Computed values

With PBEsol, we obtain for monoclinic Ag10P2S8I3Cl (Cm) a formation energy referenced to the Amm2 phases of Ag5PS4I2 and Ag5PS4Cl2 of -3.838 meV atom⁻¹.